Computed values

## CaCl2-type calcium bromide (Pnnm), negative charge carriers (e⁻)
HSE06 + SOC results
peak τ-scaled power factor σS²/τ at 300 K: 9.4 ×10¹⁰ W/(m K² s)
peak τ-scaled power factor σS²/τ at 600 K: 31 ×10¹⁰ W/(m K² s)
peak τ-scaled power factor σS²/τ at 900 K: 56 ×10¹⁰ W/(m K² s)